Computed values

formula  case  theory  remark  magnesium 2p3/2 core-electron binding energy shift (ΔCEBE) from the same level in the substrate [eV]
clean (100) surface of MgO  surface Mg atom (bonded to 5 O, and to O of the adsorbate; level with the adsorbate-free surface's top heavy atom; one of 3 alike) beside intact adsorbed Mo(CO)6, adsorbed at an areal density of 0.71/nm²  HSE06 ΔSCF on r²SCAN+rVV10 geometries  its lab check passed, but had no case like this; a bond of the surface opens  0.71